First-principles data

Q: What does ωB97M-V/C-PCM//B3LYP-D4 give for HCl-mediated In–N bond scission in the InN model cluster InF2(H2O)-NHIn(OH)2(H2O) in water (1 M pre-complexed etchant, +3 explicit H2O, new metal-ligand bond forms first) (remark: this method missed its lab check; the metal has fewer neighbors than in many solids, so may react far more easily than its film; the metal may hold too few waters; ωB97M-V's barriers on metals are below measured ones; forms with a further bridge, which can be much lower, were left out)?
A: The Gibbs energy barrier at 25 °C (largest rise from the reactants or any minimum reached first) is 80.3 kJ/mol and the log10 of the Eyring rate per bond in s⁻¹ (25 °C, 1 mol/L of preassociated etchant) is -1.3.

Q: What does optB88-vdW//rev-vdW-DF2 give for Ir(cyclo[CCH2CH2CHCHCH2CH2CH])(EtCp) adsorbed on Ir(100) (remark: the same calculation in rev-vdW-DF2 missed its lab check; an adsorbate's ring lies on the surface, and has nearly left its metal)?
A: The formation energy (against Ir(s), CH4(g) and H2(g)) is 10.88 eV.

Q: What does r2SCAN ΔSCF give for a Zn atom (neighbours O at 1.86, 1.93, 2.15 and 2.16 Å; nearest metal Zn at 2.81 Å; 3.08 Å from the defect) at interstitial H (charge +1; as a hydroxyl; nearest metals Zn at 2.4 Å, Ga at 2.4 Å, Zn at 2.5 Å, Zn at 2.7 Å and Ga at 2.9 Å) in amorphous Ga-Zn oxide (Ga:Zn = 1:2) (remark: not checked against measurements; a learned potential made the glass; without the cell's charged background, about 0.2 eV higher per unit of positive charge)?
A: The core-level Zn 2p binding-energy shift (relative to its element's mean in the defect-free film) is 0.31 eV.

Q: What does rev-vdW-DF2 give for CHCHCCHCH(ads) → CHCHCCHC(ads) + H(ads) on HfSi(210) (Si termination, b < c < a setting)?
A: The C-H distance in the transition state (breaking bond) is 1.68 Å, the magnitude of the transition state's imaginary frequency (rigid slab) is 787 cm-1, the net Bader charge on the adsorbate in the transition state is -2.91 e and the zero-point correction to the forward barrier is -0.15 eV.

Task: estimate the one-shot HSE06 on r2SCAN+rVV10 orbitals and geometries result for a vacuum-separated HfO2 (100) slab containing 6 cation planes and constructed from the antipolar orthorhombic structure (space group Pbca) (hkl relative to a 10.0 Å × 5.2 Å × 5.0 Å cell, unpassivated) (remark: not checked against measurements; it may have no barrier to the lower form; only metastable).
Answer: surface energy (mean of both faces) 1.96 J/m2 and energy relative to the bulk monoclinic (P21/c) phase 592.4 meV per cation

Q: What does r2SCAN + harmonic transition-state theory give for a dangling bond on a Ga atom back-bonded to two As and one O, near the interface between Al2O3 and In0.5Ga0.5As(001) terminated by cations (0.5 Å into the In0.5Ga0.5As from interface 2, the lower cation-terminated (001) face of In0.5Ga0.5As against Al2O3, total charge -1, reaction: Ga-H → bare Ga + H in a nearby bond) (remark: one path at one site in one model; the bonds that change differ from those named; only H's modes are counted; no tunnelling; not checked against measurements)?
A: The kinetic isotope effect on the forward rate, hydrogen over deuterium (at 125 °C) is 2.2, the kinetic isotope effect on the forward rate, hydrogen over deuterium (at 400 °C) is 1.7, the kinetic isotope effect on the reverse rate, hydrogen over deuterium (at 125 °C) is 2.3 and the kinetic isotope effect on the reverse rate, hydrogen over deuterium (at 400 °C) is 1.8.

Q: What does rev-vdW-DF2 give for an ordered monolayer of the phosphonic acid C12H24F3O3P (R-PO(OH)2 → RPO3H* + ½ H2, R = 12,12,12-trifluorododecyl) on bare Ag(111) (3.97 molecules per nm², 2 per cell) (remark: this kind of calculation missed its lab check; such tilts were far too large)?
A: The mean tilt of the tails from the surface normal is 44 degrees.

Task: estimate the G₀W₀@r2SCAN + r2SCAN relaxation energies result for Cl on Sb's site in Al8SbAs7 (F-43m) (an ordered alloy) (remark: a charge may not be stable; not converged with the cell's size; not checked against measurements).
Answer: transition level above valence band (+2/+1) 1.39 eV and transition level above valence band (+1/0) 1.46 eV

Q: What does rev-vdW-DF2//r2SCAN+rVV10 give for the reaction NH3(g) → N(surface) + 3/2 H2(g) on rearranged form of bare C54-TiSi2(001), after adsorbing 11.5 N per nm² (1.57 nm² cell) (remark: not checked against measurements; a rebuilt layer, which a real surface needn't reach)?
A: The mean reaction energy (from zero up to this coverage) is -0.68 eV.

Task: estimate the PBEsol result for the band of the symmetric N-H stretch of weakly hydrogen-bonded NH2 bonded to Hf and Si (one mode per cell) at the reacting site after the step N-H* + HfBr4 → N-HfBr3* + HBr on β-Si3N4(0001) with NH2 and NH coverages of 6.0 and 6.0 nm⁻² (1.5 nm² surface cell) (remark: not checked against measurements; the product may have lower forms).
Answer: infrared intensity (per cell, field normal to the surface) 1.7 km/mol

Task: estimate the r2SCAN on r2SCAN+rVV10 geometries result for reacted Si2Cl6 (split into Cl5Si2 (on Cu) and Cl (on Cu)) on adsorbate-free Cu(100) (adsorbate coverage of 0.99 per nm²) (remark: other products may be lower).
Answer: work function with the adsorbate 4.79 eV

Task: estimate the r2SCAN result for interstitial oxygen near the interface between amorphous HfO2 and the underlying amorphous InGaZnO4 (0.0 Å into amorphous HfO2 from interface 1, bonded to 2 O at charge +2 and to 1 Ga + 1 Hf + 1 Zn at charge -2) (remark: one site in one model; includes a wider rearrangement of the stack; the defect moves or rebonds away from this site; not converged with the cell's size; its depth differs with its charge; the same calculation in HSE06 missed its lab check).
Answer: transition level above valence band of amorphous InGaZnO4 (0/-2) 1.33 eV

Q: What does ωB97X-D3(BJ) give for gaseous MgCp(NEt2)⁻ (doublet, anion of: (cyclopentadienyl)(diethylamido)magnesium) (remark: the ion is at best metastable)?
A: The zero-point energy is 6.012 eV.

Task: estimate the LAK on r2SCAN geometries result for an H atom (of a hydroxyl; nearest O at 0.969 and 2.46 Å; its O has Ga at 1.87 Å (which has 4 O), Ga at 1.96 Å (3 O)) at an O vacancy holding two H (charge +2; as one H on metal and a hydroxyl; the missing O was bonded to 2 Ga and 1 Zn; nearest metals Ga at 1.8 Å, Ga at 1.9 Å, Zn at 3.2 Å, Ga at 3.4 Å and Ga at 3.5 Å) in amorphous oxide of Ga and Zn in the atomic ratio 2:1 (remark: such values missed their lab check, which had only other elements; a learned potential made the glass).
Answer: quadrupole coupling C_Q of ²H 0.288 MHz and field-gradient asymmetry η 0.07

Q: What does rev-vdW-DF2 give for atomic F on the stepped Rh(211) surface (1.4 F atoms/nm², most stable site)?
A: The vibrational frequency of F in the fixed host (lowest of three modes) is 61 cm⁻¹, the vibrational frequency of F in the fixed host (middle of three modes) is 200 cm⁻¹ and the vibrational frequency of F in the fixed host (highest of three modes) is 378 cm⁻¹.

Q: What does PBEsol on HSE06 geometries give for a nearest-neighbor Si_Al–Sc_Al pair in Al1 N1 (charge 0, spin 1/2, about C1 symmetry, nucleus: Al with 4 N at 1.87 to 1.90 Å, 5.32 Å from the atom with the most spin) (remark: the isotropic part lacks core polarization)?
A: The isotropic ²⁷Al hyperfine coupling a is 42.6 MHz and the axial ²⁷Al hyperfine coupling b (A∥ = a + 2b) is 0.92 MHz.